## BaH6Si (Fm-3m)
HSE results
conduction-band effective mass: 0.42 m_e